| crystal | space group | system | theory | surface energy σ [J m-2] |
|---|---|---|---|---|
| HfAs2 | Pnma | (102) surface | r2SCAN+rVV10 | 1.3 |
| Cu3Sc3Te8 | #166 | (01-18) surface plane | r²SCAN | 0.3 |
| MnPd2Ag | #139 | (112) surface plane | r²SCAN | 1.3 |
| Ni7PdGe8 | #2 | (-111) surface plane, spin polarization neglected | r²SCAN | 1.4 |
| cubic double perovskite Pb2ScTaO6 | - | (211) surface plane | r²SCAN | 1.0 |
| RuSn4 | Ccce | (041) surface | PBEsol | 0.8 |
| K2AlHF4 | #123 | (100) surface plane | r²SCAN | 0.3 |
| Hf2BC | Cmcm | (010) surface | r²SCAN | 2.2 |
| Ni5Ru2 | #15 | (51-1) surface plane | r²SCAN | 2.4 |
| HfPS | Immm | (010) surface | r²SCAN | 1.0 |
| CuMn2S4 | #227 | (100) surface plane | r²SCAN | 0.5 |
| MgAg3Sn | #63 | (151) surface plane | r²SCAN | 0.6 |
| MgCdZn2S4 | #7 | (110) surface plane | r²SCAN | 0.5 |
| Mg13Ir3 | #167 | (21-31) surface plane | r²SCAN | 1.0 |
| Zr2NiGa3 | #8 | (11-2) surface plane, spin polarization neglected | r²SCAN | 1.6 |
| Sc3BO6 | Cmc21 | (110) surface | r²SCAN | 1.4 |